At the DFT-PBEsol level, TeSe3O (space group #1) (biaxial ε_∥ = +2%, (010) plane) shows a strain energy E_s of 1.446 meV per atom and an average in-plane normal stress (+ tensile, − compressive) of 0.445 GPa.
At the DFT-PBEsol level, AgCuCdSiTe4 (space group #82) (biaxial ε_∥ = +2%, (110) plane) shows a strain energy E_s of 5.989 meV per atom and an average in-plane normal stress (+ tensile, − compressive) of 1.651 GPa.
At the SevenNet-l3i5 (machine-learned potential) level, K2HfTeO6 (space group #225) (+2.4% axial strain in the [001] direction) shows a strain energy E_s of 6.706 meV per atom and a uniaxial stress σ (positive in tension) of 6.467 GPa.
At the DFT-r2SCAN level, fluorite CdF2 (-0.75% axial strain in the [111] direction) shows a strain energy E_s of 0.196 meV per atom and a uniaxial stress σ (positive in tension) of -0.540 GPa.
According to MACE-MPA-0 (machine-learned potential), CsCl-type AuMg (biaxial ε_∥ = +1.5%, (001) plane) has a strain energy E_s of 1.582 meV per atom and an average in-plane normal stress (+ tensile, − compressive) of 0.940 GPa.
According to MACE-MPA-0 (machine-learned potential), CsPbTlCl6 (space group #149) (biaxial ε_∥ = +1%, (11-20) plane) has a strain energy E_s of 0.392 meV per atom and an average in-plane normal stress (+ tensile, − compressive) of 0.154 GPa.
At the DFT-r2SCAN level, KRbIn2As2O (space group #8) (sheared by +2.25% between the [010] and [100] axes) shows a strain energy E_s of 0.848 meV per atom and a shear stress component of 0.449 GPa.
According to MACE-MPA-0 (machine-learned potential), monoclinic Cu2SiS3 (space group #9) (sheared by +5.4% between the [010] and [100] axes) has a strain energy E_s of 5.960 meV per atom and a shear stress component of 1.974 GPa.
At the CHGNet 0.3.0 (machine-learned potential) level, rock-salt LaO (space group #225) (+3% biaxial strain parallel to (001), zero out-of-plane strain) shows a strain energy E_s of 30.83 meV per atom and an average in-plane normal stress (+ tensile, − compressive) of 8.625 GPa.
According to rVV10, Si3GeTe4I4 (space group #1) (biaxial ε_∥ = -1.5%, (010) plane) has a strain energy E_s of 1.841 meV per atom and an average in-plane normal stress (+ tensile, − compressive) of -0.575 GPa.
According to Stillinger-Weber (force field), ordered Cd0.5Zn0.5S (space group #160) (sheared by +4.5% between the [0001] and [11-20] axes) has a strain energy E_s of 4.367 meV per atom and a shear stress component of 1.423 GPa.
At the DFT-PBEsol level, La4N2S3 (space group C2/c) (-3% uniaxial strain along [010]) shows a strain energy E_s of 7.511 meV per atom and a uniaxial stress σ (positive in tension) of -3.293 GPa.
At the CHGNet 0.3.0 (machine-learned potential) level, ordered Mg0.25Zn0.75O (space group #156) (+1.5% axial strain in the [0001] direction) shows a strain energy E_s of 0.866 meV per atom and a uniaxial stress σ (positive in tension) of 1.571 GPa.
At the OFR2 level, ordered InP0.8Sb0.2 (space group #44) (-3.6% biaxial strain parallel to (100), zero out-of-plane strain) shows a strain energy E_s of 36.00 meV per atom and an average in-plane normal stress (+ tensile, − compressive) of -6.018 GPa.
According to DFT-PBEsol, 2H-Si (-1% axial strain in the [0001] direction) has a strain energy E_s of 1.285 meV per atom and a uniaxial stress σ (positive in tension) of -2.018 GPa.
According to r2SCAN+D3(BJ), InGa2AlAs4 (space group Pmm2) (+1.6% biaxial strain in the (001) plane, other dimensions held) has a strain energy E_s of 5.897 meV per atom and an average in-plane normal stress (+ tensile, − compressive) of 2.399 GPa.